1. tetragonal La2Ir4PtGe3 (P-4m2, no. 115): r2SCAN E_f -0.8 eV/atom
2. CaAg3Al3 (P21/m): r2SCAN E_f -0.2 eV/atom
3. Ti6NiAs2 (P-62m): r2SCAN E_f -0.7 eV/atom
4. monoclinic LiCa2CeTe4 (P2/m, no. 10): r2SCAN+rVV10 E_f -1.7 eV/atom